Calculated properties

* the gas-phase dissociative electron attachment e⁻ + C6H5Cl → Ph + Cl⁻, parent molecule: chlorobenzene: B2GP-PLYP-D3(BJ)//ωB97X-D3(BJ) (remark: not checked against measurements) thermochemical onset at 0 K 0.62 eV
* gas-phase dissociative ionization e⁻ + GaMe2(OMe) → GaMe(OMe)⁺ + CH3 + 2 e⁻: B2GP-PLYP-D3(BJ)//ωB97X-D3(BJ) (remark: not checked against measurements) thermochemical onset at 0 K 9.63 eV
* electron-impact polar dissociation of ReF gas to F⁻ + Re⁺: CCSD(T)//ωB97X-D3(BJ) (remark: not checked against measurements; includes a large, rough spin-orbit shift; a ground state's spin is unsure) thermochemical onset at 0 K 8.68 eV
* gas-phase DEA reaction e⁻ + RuH → Ru⁻ + H: ωB97M-V//ωB97X-D3(BJ) (remark: not checked against measurements; an atom's spin-orbit lowering may be too small) thermochemical onset at 0 K 1.79 eV
* ion-pair production in the gas phase (e + Sb(SH)3 → Sb(SH)2⁺ + SH⁻ + e): r2SCAN-D4//ωB97X-D3(BJ) (remark: not checked against measurements) thermochemical onset at 0 K 7.56 eV
* reaction Ru(CO)(NH3)(g) + e⁻ → Ru(CO)⁻(g) + NH3⁺(g) + e⁻: B2GP-PLYP-D3(BJ)//ωB97X-D3(BJ) (remark: not checked against measurements; spin-contaminated) thermochemical onset at 0 K 10.26 eV
* the gas-phase dissociative electron attachment e⁻ + MoCp2H → MoCpH⁻ + Cp: PBE0-D3(BJ)//ωB97X-D3(BJ) (remark: not checked against measurements) thermochemical onset at 0 K 4.02 eV
* gas-phase dissociative ionization e⁻ + TaCl4(OEt) → TaCl3(OEt) + Cl⁺ + 2 e⁻: PBE0-D3(BJ)//ωB97X-D3(BJ) (remark: not checked against measurements) thermochemical onset at 0 K 16.87 eV
* gas-phase ion-pair formation e⁻ + In(tBu)2 → In(tBu)⁻ + tBu⁺ + e⁻: r2SCAN-D4//ωB97X-D3(BJ) (remark: not checked against measurements) thermochemical onset at 0 K 6.95 eV
* the gas-phase dissociative electron attachment e⁻ + GaH2(AsH3) → GaH2⁻ + AsH3: ωB97M-V//ωB97X-D3(BJ) (remark: not checked against measurements) thermochemical onset at 0 K -0.90 eV
* gas-phase dissociative ionization e⁻ + Ir(MeCp)(C4H6) → Ir(C4H6)⁺ + MeCp + 2 e⁻, ligand: butadiene: r2SCAN-D4//ωB97X-D3(BJ) (remark: not checked against measurements) thermochemical onset at 0 K 11.61 eV
* gas-phase dissociative electron attachment e⁻ + PMe2(OtBu) → PMe2 + OtBu⁻: ωB97M-V//ωB97X-D3(BJ) (remark: not checked against measurements) thermochemical onset at 0 K 1.93 eV
* the gas-phase dissociative electron attachment e⁻ + BF(NH3) → B(NH3) + F⁻: r2SCAN-D4//ωB97X-D3(BJ) (remark: not checked against measurements) thermochemical onset at 0 K 3.77 eV
* gas-phase dissociative ionization e⁻ + RuMe4 → RuMe3⁺ + CH3 + 2 e⁻: ωB97M-V//ωB97X-D3(BJ) (remark: not checked against measurements) thermochemical onset at 0 K 9.97 eV
* gas-phase ion-pair formation e⁻ + Ni(CO)2(py) → Ni(CO)2⁻ + pyridine⁺ + e⁻, py: pyridine: r2SCAN-D4//ωB97X-D3(BJ) (remark: not checked against measurements; the double hybrid and the other functionals disagree) thermochemical onset at 0 K 9.35 eV
* gas-phase dissociative ionization e⁻ + Hdmae → (CH3)2NCH2CH2 + OH⁺ + 2 e⁻, parent molecule: 2-dimethylaminoethanol: CCSD(T)//ωB97X-D3(BJ) thermochemical onset at 0 K 16.98 eV